Computed values

When Ni at the Mo(110)/TiN(111) coincidence interface with Ti-terminated TiN (most favorable segregation site, 1 solute per 0.98 nm², supercell with 14:13 surface cells, rotation angle 0.8°, in-plane strains in TiN of 0.2% and -2.7%) is calculated with r²SCAN (remark: an idealized interface, with no sites tried inside the TiN), the nearest Mo neighbor distance of the Ni solute is 2.66 Å, the nearest Ti neighbor distance of the Ni solute is 2.69 Å, the nearest N neighbor distance of the Ni solute is 3.56 Å, the net atomic charge of the Ni solute (Bader) is -0.73 e, the local magnetic moment of the Ni solute from Hirshfeld analysis is 0.00 μB and the site volume of the Ni solute from Voronoi tessellation is 15.9 Å3.